Simulation summary

process e⁻ + Rh(OH)3 → Rh(OH)2⁻ + OH (DEA, gas phase) by r2SCAN-D4//ωB97X-D3(BJ) (remark: not checked against measurements) → 0 K thermochemical threshold energy 1.13 eV
process e⁻ + Ge(OH)3 → Ge(OH)2⁻ + OH (DEA, gas phase) by ωB97M-V//ωB97X-D3(BJ) (remark: not checked against measurements) → 0 K thermochemical threshold energy 1.95 eV